Computed values

When Pb(SCN)2 in C2/c is calculated with r2SCAN+rVV10, the bulk modulus B is 33 GPa.

When RhNiAg<sub>2</sub>O<sub>4</sub> in P2/m is calculated with r2SCAN+U, the bulk modulus B is 146 GPa.